Simulation summary

According to hybrid DFT (HSE06), a neutral gallium monovacancy (6-fold site) in Ga3Pd2Y2 in No. 12 (periodic cell with 28 atoms) has a mean density of states in a window of roughly ±0.4 eV centred on E_F of 0.459 states/eV per atom. According to TASK, a (100)-oriented surface of Al3Cu7 in No. 12 (12.8 Å thick film) has a theoretical energy gap of 0.00 eV. According to DFT (r2SCAN), substitutional zinc on the aluminum site (site 3 of 4) in Al4Co2Ni3Ti in No. 99 (1 of 16 replaced) has a substitutional energy of 0.81 eV. According to SG4, the (10-10) surface of Pd6AlSn2 in P-62m (6.1 Å film) has a mean density of states in a window of roughly ±0.2 eV centred on E_F of 0.367 states/eV per atom. At the HSE06+SOC level, substitutional vanadium on the tungsten site (next to 5 S and 1 Te) in a sheet of S3TeW2 (1 of 12 replaced) (remark: doubtful) shows an ionization potential (IP) of 5.95 eV. According to PET-OMat-S (machine-learned potential), Co6Ir6Mo3Nb in No. 44 has a transverse sound velocity v_t of the polycrystalline aggregate of 3.114 km s⁻¹ and a Debye temperature derived from elastic moduli of 434.1 K. According to DFT (r2SCAN), barium aluminate in No. 40 has a lattice constant a of 8.805 angstrom, a b-axis lattice constant of 9.125 angstrom, a unit-cell parameter c of 5.171 angstrom, a ρ of 4.081 g/cm³, an average nearest-neighbor distance ⟨d_NN⟩ of 1.893 angstrom and a mean Ba–neighbor distance (8 nearest neighbors) of 2.886 angstrom. Experiment gives BaAl2O4 (P63) a density of 3.99 g/cm³. According to SOGGA, substitutional silver on the indium site in Bi2CuIn2 in No. 15 (1 of 12 replaced) (remark: doubtful: it includes the strain energy of another functional's geometry) has a substitutional energy of 0.34 eV. At the hybrid DFT (HSE06) level, a neutral lead monovacancy in CaO6Pb2Ru in No. 14 (vs. pure elements, 40 atoms/cell) (remark: doubtful: it includes the strain energy of another functional's geometry) shows a defect formation enthalpy ΔH_f of 2.95 eV. At the r2SCAN-L level, substitutional mercury on the aluminum site (5-fold site) in Al2CoCu3Ti2 in No. 6 (1 of 8 replaced) shows a mean density of states in a window of roughly ±0.4 eV centred on E_F of 0.691 states/eV per atom. According to HSE12, Al2AsSb in No. 156 has a theoretical minimum direct band gap of 1.380 eV. According to hybrid DFT (HSE06), a (0001)-oriented surface of Au4Mg3Y2 in No. 164 (9.5 Å thick film) has a mean density of states in a window of roughly ±0.2 eV centred on E_F of 0.467 states/eV per atom.